DFT results

At the r²SCAN level, Rh2Si3Bi (space group Pm) shows a ΔE_f of -0.50 eV per atom.

At the r²SCAN level, Mo7C2 (space group P21) shows a ΔE_f of 0.05 eV per atom.

At the r²SCAN level, Rh2Sn6Ge (space group P-3m1) shows a ΔE_f of -0.25 eV per atom.

According to r²SCAN, Os3Ru6Ti7Sb4 (space group R-3m) has a ΔE_f of -0.67 eV per atom.

At the r²SCAN level, cubic La2O3 (space group Ia-3) (no spin) shows a ΔE_f of -3.68 eV per atom. When La2O3 (P-3m1) is measured, the formation enthalpy is -430.5 kcal/mol (298 K).

According to r2SCAN+rVV10, GeBN2Cl (space group P1) has a ΔE_f of -0.91 eV per atom.

At the r²SCAN level, Ni3Sc3Y2 (space group P4mm) shows a ΔE_f of -0.28 eV per atom.

According to r²SCAN, MnNiP (space group P-62m) has a ΔE_f of -0.64 eV per atom.

At the r2SCAN+rVV10 level, SnRh2ZnO6 (space group P2/c) shows a ΔE_f of -1.36 eV per atom.

According to r2SCAN+rVV10, AgMoAsS (space group P63mc) has a ΔE_f of -0.41 eV per atom.

At the r²SCAN level, Ga3CuO5 (space group P63mc) shows a ΔE_f of -1.62 eV per atom.

At the r²SCAN level, CrAlZn3N4 (space group P3m1) shows a ΔE_f of -0.46 eV per atom.

At the r²SCAN level, Co3W (space group P-6m2) shows a ΔE_f of 0.30 eV per atom.

According to r²SCAN, Sc4Si3 (space group C2/c) has a ΔE_f of -0.80 eV per atom.

According to r²SCAN, IrYO4 (space group P21/c) has a ΔE_f of -2.11 eV per atom.

According to r²SCAN, Al4Au3Na (space group P4/mmm) has a ΔE_f of -0.41 eV per atom.

According to HSE06, Mo4VSc2MnNi2Li6O16 (space group P222) has a ΔE_f of -2.13 eV per atom.

At the r²SCAN level, Cs3NaRu2O8 (space group P-3m1) shows a ΔE_f of -1.49 eV per atom.

According to r2SCAN+U, PdCoO4 (space group P2/c) has a ΔE_f of -0.67 eV per atom.

According to r2SCAN+rVV10, MgNiFeSnSe4 (space group Cmcm) has a ΔE_f of -0.59 eV per atom.

At the r²SCAN level, BeGa2SiN4 (space group Pc) shows a ΔE_f of -1.00 eV per atom.

At the r2SCAN+rVV10 level, Bi2TeSe6 (space group Pnma) shows a ΔE_f of -0.22 eV per atom.

At the r²SCAN level, Al2SiO5 (space group C2/c) shows a ΔE_f of -2.95 eV per atom. In the lab, Al2SiO5 (phase not stated) shows a formation enthalpy of -619.5 kcal/mol (298 K).

At the r²SCAN level, tetragonal LaC2 shows a ΔE_f of -0.32 eV per atom. When LaC2 (I4/mmm) is measured, the formation enthalpy is -17 kcal/mol, or -0.246 eV/atom (298 K).

According to r2SCAN+U, Cr2MnO6 (space group P42/mnm) has a ΔE_f of -1.98 eV per atom.

At the r²SCAN level, NaFe3Zr2O9 (space group P-3c1) shows a ΔE_f of -2.51 eV per atom.

According to r²SCAN, Ir4Si3 (space group I-43d) has a ΔE_f of -0.12 eV per atom.

According to r2SCAN+rVV10, tetradymite-type Sb2Te2Se has a ΔE_f of -0.20 eV per atom.

At the r²SCAN level, SnSr3O4 (space group P63mc) shows a ΔE_f of -2.52 eV per atom.

At the r2SCAN+U level, CrSc2ZnO6 (space group Ibca) shows a ΔE_f of -2.85 eV per atom.

At the PBEsol level, Ga2Co3 (space group R-3m) shows a ΔE_f of -0.14 eV per atom.

According to r²SCAN, TaCu4O4 (space group P2) has a ΔE_f of -1.41 eV per atom.